Calculated properties

RPBE run on NiAl (CsCl prototype), Σ3 (112)[1-10] symmetric tilt grain boundary, Ag on Al site, solute concentration at the boundary of 1 atom/0.80 nm² (remark: not checked against measurements) finished: Rice-Wang embrittlement energy per solute atom, signed negative for embrittlers and positive for cohesion enhancers, solute at its lowest-energy site on either fracture surface = -0.59 eV
DFT-r2SCAN run on reduced-density amorphous InGaZnO4 (ρ = 5.53 g cm⁻³), O atom (bonded to 1 In, 1 Ga and 2 Zn; 3.21 Å from the defect) at an O vacancy (charge +2; the missing O was bonded to 2 In, 1 Ga and 1 Zn; nearest metals Ga at 2.2 Å, In at 2.3 Å, In at 2.6 Å, Zn at 3.7 Å and Zn at 3.7 Å) (remark: not checked against measurements; a learned potential made the glass; includes a lasting rearrangement of the glass; without the cell's charged background, about 0.2 eV higher per unit of positive charge; with the core hole its sign may differ) finished: initial-state contribution to the O 1s binding energy shift from the average over O atoms in the defect-free film = 0.33 eV, initial-state contribution to the O 1s binding energy shift, referenced to the same atom with no defect present = 0.28 eV
r2SCAN+rVV10 with HSE06 band edges run on 3R-molybdenum(IV) sulfide (R3m), interstitial F atom, dopant-favourable growth limit, μ_F − μ_F(elemental) = -2.67 eV (remark: a lower state may be missing; not checked against measurements) finished: E_f(q = +1, EF = E_VBM) = 2.21 eV, E_f(q = -1, EF = E_VBM) = 2.76 eV, formation energy (EF = Eg/2) = 2.04 eV
DFT-PBEsol run on Chevrel phase LuMo6S8, after r2SCAN structural relaxation finished: average Fermi velocity = 2.14 ×10⁵ m/s
B2GP-PLYP-D3(BJ)//ωB97X-D3(BJ) run on gas-phase dissociative electron attachment e⁻ + Al(OEt)3 → Al(OEt)2 + OEt⁻ (remark: not checked against measurements) finished: thermodynamic threshold energy at 0 K = 3.30 eV
a collision-limit estimate on r2SCAN-D4//PBE0-D3(BJ) run on the gas-phase reaction [WI5]2 → 2 WI5 (remark: not checked against measurements; a ground state's spin is unsure; at the collision or kT/h limit) finished: log10 of the upper limit to the high-pressure-limit rate constant (s⁻¹) at 200 °C = 13.0
DFT-PBEsol run on monolayer SnSe (SnS type), at +2% strain along the armchair axis with the other axis held, in a form with no polar shift, on the polar form's lattice (remark: not checked against measurements) finished: total energy minus that of the polar form = 3.60 meV per 4-atom cell
DD-r2SCAN run on fluorite calcium fluoride, native F interstitial, global-minimum configuration found for each charge state (remark: the supercell may bias an open shell's anisotropy; not checked against measurements) finished: dE_f/dε for biaxial strain in the (001) plane, tension positive, q = 0 = -51 meV/%, minimum ∂E_form/∂ε over orientations, uniaxial tension along [110] with lateral relaxation, charge state 0 = -34 meV/%, highest slope of formation energy vs. tensile strain among defect orientations, uniaxial stress along [110], charge 0 = 5 meV/%
r2SCAN+rVV10 run on Pca2₁ ZrO2 with 3.12% Sr on cation sites, compensated by vacancies on 1.56% of O sites, (111) epitaxial film, -1% biaxial strain, alloy modeled by one Zr31SrO63 SQS (remark: not checked against measurements) finished: a-axis lattice constant = 5.259 Å, lattice constant b = 5.048 Å, unit-cell edge c = 5.088 Å
DFT-HSE06 run on interstitial O in a stack of amorphous HfO2 and amorphous SiO2 between TiN(001) electrodes with 1.7 more O per nm², 2.0 Å from the electrode's outer plane at interface 1 (with the amorphous HfO2), 8.6×10¹³ per cm² (remark: one site in one model; the defect moves or rebonds away from this site) finished: electron transfer to the electrode from the defect (QTAIM/Bader), number of electrons = -1.01, atoms-in-molecules (AIM) net charge on the oxygen atom = -1.36 e
DFT-PBEsol run on anatase modification of TiO2, (001) film strained 50% of the way to the lattice of SrVO3, space group I41/amd, the ideal anatase cell's axes a ≤ b, single domain at 0 K and fixed strain (remark: the same calculation in r2SCAN+rVV10 missed its lab check) finished: average total (electronic + ionic) dielectric constant = 58.5, total (electronic + ionic) out-of-plane dielectric constant = 29.4, static k-value in the a direction = 73.1, b-axis static k value = 73.1, static permittivity parallel to the c axis = 29.4
DFT-HSE06 run on O vacancy with added NH near the interface of amorphous HfO2 on amorphous In3GaZn2O8, z = 0.5 Å into amorphous In3GaZn2O8, with z = 0 at interface 1 (remark: one site in one model; the passivant doesn't stay bonded at the defect) finished: net spin polarization N↑ − N↓ in charge state +2 = 0.00 Bohr magnetons
RPBE + transition-state theory with r2SCAN vibrations run on Ni adatom on Al/Ni-terminated D513 Ni2Al3(11-20), non-reconstructed surface (remark: the same calculation in r2SCAN missed its lab check on pure metals' adatoms; uses lower magnetic states in which it wasn't relaxed; this ideal face wouldn't be stable in equilibrium) finished: log10[Dd (cm²/s)] along [001] at T = 300 °C = -19.9, common logarithm of the surface mass-transport product δD (cm³/s) for diffusion along [001] in stoichiometric material at 100 °C = -41.4, common logarithm of the surface mass-transport product δD (cm³/s) for diffusion along [001] in stoichiometric material at 300 °C = -30.2, common logarithm of the surface mass-transport product δD (cm³/s) for diffusion along [001] in stoichiometric material at 400 °C = -27.1
r2SCAN+rVV10//rev-vdW-DF2 run on surface reaction NH3(ads) + O(ads) → NH2(ads) + OH(ads) on Ru(10-15) bearing 8.9 preadsorbed O per nm², in-plane cell area 1.35 nm² (remark: not checked against measurements; the layer rearranges into a higher form than its reference, and a lower one may exist; the search may have missed a lower arrangement of the layer) finished: reaction energy for separately adsorbed reactants and products = 0.17 eV
RPBE//r2SCAN+rVV10 run on otherwise clean Si(001)-2×1, reaction Si2H5* → SiH(SiH3)* + H* (decomposition of an adsorbed fragment; the group's H moves to a surface Si atom that is two bonds from its site, and its Si atom bonds to a surface Si atom that is two bonds from its site) at the two atoms of one dimer (Si-Si2H5 and Si-H), 2.36 nm² cell (remark: not checked against measurements; a bare dimer is flat rather than buckled in some state; other bonds change too) finished: energy of the products relative to the reactants = -0.48 eV
RPBE ΔSCF on r2SCAN+rVV10 geometries run on gaseous tetrakis(tert-butoxo)tin (Sn(OtBu)4), O atom (bonded to C and Sn; one of 4 alike), gas phase, single molecule finished: vacuum-referenced O 1s core-level binding energy calibrated against one experimental peak = 536.29 eV, O 1s CLS relative to O coordinated to 2 H in an isolated H2O molecule = -3.61 eV